DFT results

Compound, Space group, Method, Result
YLuTa2O8, "C2, monoclinic", AM05, directional harmonic mean hole mass ⟨1/m_h*⟩⁻¹ 1.803 m_e
ordered Mg0.5Hg0.5S, "R-3m, rhombohedral", vdW-DF-C09, directional harmonic mean hole mass ⟨1/m_h*⟩⁻¹ 1.141 m_e; C11 64.56 GPa; C12 32.69 GPa; C13 35.80 GPa; C33 210.9 GPa
AgHg2GaS4, I-42m, r²SCAN, directional harmonic mean hole mass ⟨1/m_h*⟩⁻¹ 0.287 m_e; Γ-point frequency of the computational cell's topmost phonon branch 331.9 cm-1
Ga2Se5, "I4/m, tetragonal", LDA, directional harmonic mean hole mass ⟨1/m_h*⟩⁻¹ 0.524 m_e; G_VRH 25.36 GPa; modulus of elasticity (Hill average) 59.34 GPa; C11 63.98 GPa; C12 -3.07 GPa; C13 15.87 GPa